DFT results

Crystal & Symmetry & Method & Remark & Result \\
\hline
In$_{4}$Se$_{3}$S$_{2}$ & C2/m, monoclinic & r2SCAN+rVV10 & metallic, and in good metals electrons carry most of the heat & Pugh's ratio B/G 1.90; v$_{l}$ 3.89 km/s; sound velocity v$_{T}$ (shear mode) 2.16 km/s; Debye sound velocity v$_{D}$ 2.41 km/s; θ$_{Debye}$ 247 K; lower limit of lattice thermal conductivity 0.54 W/mK \\
Ba$_{2}$LaBiO$_{6}$ & C2/m, monoclinic & r2SCAN & - & n(Ba 5p) per atom summed over filled states 5.9; occupied Ba 5p band centre relative to the VBM -10.60 eV; n(La 5d) per atom summed over filled states 1.3; occupied La 5d band centre relative to the VBM -1.91 eV; n(La 4f) per atom summed over filled states 0.3; occupied La 4f band centre relative to the VBM -0.94 eV \\
Sc(NH$_{3}$)Br$_{3}$ & P-1, triclinic & r2SCAN+rVV10 shifted to the HSE06 gap & - & direct absorption edge (α = 1 μm⁻¹) 4.47 eV; theoretical absorption threshold measured from the band-gap energy 0.17 eV; direct absorption edge (α = 10 μm⁻¹) 4.64 eV; direct absorption coefficient at 589 nm 0.00 per μm; limiting efficiency of a 0.5-micrometre-thick solar cell based on the direct absorption spectrum 0.0 % \\
Cd(CH$_{4}$N$_{2}$S)$_{2}$(SCN)$_{2}$·2H$_{2}$O & P-1, triclinic & r2SCAN+rVV10 & - & elastic constant C$_{24}$ -1.6 GPa; elastic constant C$_{25}$ 0.3 GPa; elastic constant C$_{26}$ -1.7 GPa; elastic constant C$_{34}$ -5.4 GPa; elastic constant C$_{35}$ 1.3 GPa; elastic constant C$_{36}$ 0.7 GPa \\
Cs$_{2}$MgS$_{2}$ & Ibam, orthorhombic & r2SCAN+rVV10 & - & electron DOS mass m$_{de}$ 0.35 m_e; conduction-band effective DOS at 300 K 5.3e+18 cm^-3; energy separation to the next conduction band 0.49 eV; m$_{h}$* 1.7 m_e; m$_{h}$* (DOS) 1.6 m_e; 300 K effective density of valence-band states N$_{V}$ 5.2e+19 cm^-3 \\
Bi$_{2}$IrCa$_{8}$ & C2/m, No. 12 & r2SCAN & - & n(Ir 5d) per atom summed over filled states 8.8; occupied Ir 5d band center relative to the Fermi level -1.97 eV; n(Bi 6s) per atom summed over filled states 1.9; occupied Bi 6s band center relative to the Fermi level -11.20 eV; n(Bi 6p) per atom summed over filled states 4.9; occupied Bi 6p band center relative to the Fermi level -2.75 eV \\
germanium dioxide & P1, triclinic & r2SCAN & - & effective mass of electrons 0.48 m_e \\
La$_{3}$Pd$_{4}$ & R-3, rhombohedral & r2SCAN & - & bare plasma frequency ω$_{pl}$ 2.48 eV; RMS Fermi velocity 3.01 ×10⁵ m/s; ρ·λ 26.0 ×10⁻¹⁶ Ω m²; minimum plasma energy ħω_p 2.04 eV; largest principal plasma frequency 3.19 eV; electrical resistivity times electron mean free path (ρ·λ) for transport along the best axis 16.9 ×10⁻¹⁶ Ω m² \\